Simulation summary

compound; symmetry; system; functional; remark; result
HfPt7; I4/mmm; -; MACE-MPA-0 (machine-learned potential); -; cell volume per atom 16 Å³ per atom
SrCa2Tl4O9; R32; -; GW (G₀W₀@PBE); -; calculated lowest direct bandgap 0.926 eV
NbPt4S6Se4; P3m1; [11-20] axis strained uniaxially by +0.8%; rev-vdW-DF2; -; "density of states N(E) averaged over approximately EF ± 0.4 eV 0.275 states/eV per atom; strain energy 0.505 meV atom⁻¹; longitudinal stress in uniaxial tension (+) or compression (−) 1.009 GPa"
Bi2GeHg; I-42d; -; mBEEF; -; density of states N(E) averaged over approximately EF ± 0.2 eV 0.176 states/eV per atom
CoMoNbTi; P4mm; -; PET-OMat-S (machine-learned potential); -; cell volume per atom 15 Å³ per atom
CrHf5N6; C2/m; -; SevenNet-0 (machine-learned potential); not the ground state; formation energy -1.5 eV/atom
RePd5Ge; P4/mmm; on the lattice of RePd5Si; GGA-PBEsol; -; "density of states N(E) averaged over approximately EF ± 0.2 eV 1.139 states/eV per atom; near-EF spin polarization 5.61 %; max. atomic spin moment ms 0.681 μ_B"
NbSe6Te2W3; P-6m2; [1-100] axis strained uniaxially by -0.8%; r²SCAN+D3(BJ); -; calculated electronic band gap 0.0 eV